compound	system	functional	remark	result
non-crystalline In–Ga–Zn oxide with [In]:[Ga]:[Zn] = 1:3:6	O atom (bonded to 1 In, 1 Ga and 1 Zn at 1.82 to 2.06 Å) (the 2nd highest in coupling of 3 such), no defects, quench #7	LAK on r²SCAN geometries	such values missed their lab check; a learned potential made the glass	electric quadrupole coupling constant C_Q of the O-17 nucleus 4.95 MHz
a-InZnO (In:Zn = 1:1)	Zn atom (bonded to 4 O at 1.96 to 2.00 Å) (the higher in coupling of 2 such), no defects, quench #6	LAK on r²SCAN geometries	such values missed their lab check; a learned potential made the glass	nuclear quadrupole coupling constant C_Q of ⁶⁷Zn 21.9 MHz
the reaction Al(C2H5)3* → Al(C2H5)2* + C2H5* on Al-terminated Al3Ta(110) precovered with 5.0 I per nm²	1.4 nm² cell	r²SCAN+rVV10//rev-vdW-DF2	the same calculation in rev-vdW-DF2 missed its lab check on clean surfaces' barriers; the saddle has no imaginary mode on a rigid slab; any barrier to entering the layer is left out	saddle-point energy with respect to the gaseous reactant -0.61 eV
C2H2 adsorbed on Al/Cu-terminated η2-CuAl(001) (axes b < c < a)	-	r²SCAN+rVV10//rev-vdW-DF2	the same calculation in rev-vdW-DF2 missed its lab check on binding energies	adsorption Gibbs free energy ΔG_ads(T, p) at T = 200 °C and p = 10 Pa, harmonic approximation -0.85 eV; adsorption Gibbs free energy ΔG_ads(T, p) at T = 300 °C and p = 10 Pa, harmonic approximation -0.60 eV; adsorption Gibbs free energy ΔG_ads(T, p) at T = 400 °C and p = 10 Pa, harmonic approximation -0.35 eV
α-cristobalite SiO2(101) with 4.9 single Si-OH groups per nm²	reaction O-SiMe2(NMe2)* + O3 → O-SiMe(NMe2)(CH2-OOOH)* (oxidant's insertion; following O-H* + SiMe2(NMe2)2 → O-SiMe2(NMe2)* + HNMe2; the grafted Si is bonded to one O of the surface), 1.63 nm² slab cell	rev-vdW-DF2//r²SCAN+rVV10	not checked against measurements; an electron probably moves on adsorption; one determinant describes ozone poorly; the surface has already gained unpaired spins	forward barrier, highest climb from a minimum to a saddle point 1.07 eV
transition state for the gas-phase protolysis reaction SiCl4 + (CH3)2NNH2 → SiCl3NHN(CH3)2 + HCl	on the singlet surface	ωB97X-D3(BJ)	-	modulus of the imaginary frequency ω‡ 180 cm^-1; sum of Hirshfeld charges on the atoms of the first reactant -0.34 e
a-GaZnO (Ga:Zn = 1:5)	Zn atom (bonded to 4 O; 3.74 Å from the defect) at interstitial H (charge -1; as H on metal; nearest metals Zn at 1.6 Å, Zn at 1.7 Å, Zn at 2.4 Å, Zn at 2.4 Å and Zn at 3.0 Å)	HSE06 on r²SCAN geometries	such values missed their lab check; a learned potential made the glass; usually not the lowest form at this charge	nuclear quadrupole coupling constant C_Q of ⁶⁷Zn 19.6 MHz
hafnon (hafnium orthosilicate)	Au substitutional on Hf (Au_{Hf})	DFT-HSE06	a charge may not be stable; the carriers may be the host's own	highest stable charge state 3 e